DFT results

According to PET-OMat-S (machine-learned potential), tetragonal Ta₄CoP (No. 97) has an elastic stiffness coefficient c44 of 115.3 GPa, a Poisson's ratio (Voigt–Reuss–Hill average) of 0.285, a longitudinal acoustic velocity (polycrystalline average) of 4.983 km s⁻¹, a S-wave velocity of the polycrystalline material of 2.732 km s⁻¹ and a Debye temperature derived from elastic moduli of 363.1 K.
At the PET-OMAD-S (machine-learned potential) level, tetragonal Nb₅TaSn₂ (No. 115) shows an elastic stiffness coefficient c44 of 41.20 GPa, a Poisson's ratio (Voigt–Reuss–Hill average) of 0.351, a longitudinal acoustic velocity (polycrystalline average) of 4.744 km s⁻¹, a S-wave velocity of the polycrystalline material of 2.271 km s⁻¹ and a Debye temperature derived from elastic moduli of 289.2 K.
At the SevenNet-0 (machine-learned potential) level, hexagonal Eu₂Cu₂SiGe (No. 187) shows an elastic stiffness coefficient c44 of 24.39 GPa, a Poisson's ratio (Voigt–Reuss–Hill average) of 0.351, a longitudinal acoustic velocity (polycrystalline average) of 3.678 km s⁻¹, a S-wave velocity of the polycrystalline material of 1.764 km s⁻¹ and a Debye temperature derived from elastic moduli of 212.5 K.
According to HSE06, ZrGaCd2 (I4/mmm) has an elastic stiffness coefficient c44 of 29.08 GPa.
At the PET-MAD-S 1.6 (machine-learned potential) level, Mg3Zn2 (P-3m1) shows an elastic stiffness coefficient c44 of 31.17 GPa, a Poisson's ratio (Voigt–Reuss–Hill average) of 0.258, a longitudinal acoustic velocity (polycrystalline average) of 5.076 km s⁻¹, a S-wave velocity of the polycrystalline material of 2.899 km s⁻¹ and a Debye temperature derived from elastic moduli of 355.4 K.
According to SevenNet-l3i5+D3(BJ) (machine-learned potential), tetragonal LiZnSbO₄ (No. 82) has an elastic stiffness coefficient c44 of 31.76 GPa and a Poisson's ratio (Voigt–Reuss–Hill average) of 0.368.
At the SevenNet-0 (machine-learned potential) level, HfZrCO (R3m) shows an elastic stiffness coefficient c44 of 3.34 GPa, a Poisson's ratio (Voigt–Reuss–Hill average) of 0.411, a longitudinal acoustic velocity (polycrystalline average) of 4.958 km s⁻¹, a S-wave velocity of the polycrystalline material of 1.929 km s⁻¹ and a Debye temperature derived from elastic moduli of 279.5 K.
At the MACE-MPA-0 (machine-learned potential) level, In6AlAs6Sb (R3m) shows an elastic stiffness coefficient c44 of 17.28 GPa, a Poisson's ratio (Voigt–Reuss–Hill average) of 0.324, a hardness (Vickers, empirical estimate) of 3.028 GPa, a longitudinal acoustic velocity (polycrystalline average) of 3.863 km s⁻¹, a S-wave velocity of the polycrystalline material of 1.971 km s⁻¹ and a Debye temperature derived from elastic moduli of 212.6 K.
At the PET-OMat-S (machine-learned potential) level, tetragonal Ba₂SrCaCd (No. 123) shows an elastic stiffness coefficient c44 of 3.78 GPa, a Poisson's ratio (Voigt–Reuss–Hill average) of 0.318, a longitudinal acoustic velocity (polycrystalline average) of 2.468 km s⁻¹, a S-wave velocity of the polycrystalline material of 1.275 km s⁻¹ and a Debye temperature derived from elastic moduli of 111.8 K.
At the MACE-MPA-0 (machine-learned potential) level, tetragonal Ag₂AlBS₄ (No. 82) shows an elastic stiffness coefficient c44 of 24.81 GPa, a Poisson's ratio (Voigt–Reuss–Hill average) of 0.359, a longitudinal acoustic velocity (polycrystalline average) of 4.962 km s⁻¹, a S-wave velocity of the polycrystalline material of 2.329 km s⁻¹ and a Debye temperature derived from elastic moduli of 292.4 K.
According to PBEsol, Mg3HgSe4 (P-43m) has an elastic stiffness coefficient c44 of 21.53 GPa, a Poisson's ratio (Voigt–Reuss–Hill average) of 0.363 and a longitudinal acoustic velocity (polycrystalline average) of 3.861 km s⁻¹.
According to MACE-MPA-0 (machine-learned potential), trigonal La₂YO₃ (No. 164) has an elastic stiffness coefficient c44 of 74.44 GPa, a Poisson's ratio (Voigt–Reuss–Hill average) of 0.304, a longitudinal acoustic velocity (polycrystalline average) of 5.711 km s⁻¹, a S-wave velocity of the polycrystalline material of 3.031 km s⁻¹ and a Debye temperature derived from elastic moduli of 401.4 K.